First-principles data

| compound | space group | method | result |
|---|---|---|---|
| KZrPS5 | C2/m | r2SCAN+rVV10 | nearest neighbours (P–S) 1.98 Å; nearest neighbours (Zr–S) 2.43 Å; nearest neighbours (K–S) 3.17 Å |
| Ca2LaAlN | No. 123 | DFT-r2SCAN | nearest neighbours (Ca–N) 2.46 Å; nearest neighbours (La–N) 2.52 Å; nearest neighbours (La–Al) 3.48 Å |
| Na3ThBr7 | No. 8 | r2SCAN+rVV10 | nearest neighbours (Na–Br) 2.86 Å; nearest neighbours (Th–Br) 2.90 Å |
| MoFe4Cu | No. 216 | DFT-r2SCAN | nearest neighbours (Fe–Fe) 2.34 Å; nearest neighbours (Fe–Cu) 2.75 Å; nearest neighbours (Mo–Fe) 2.76 Å |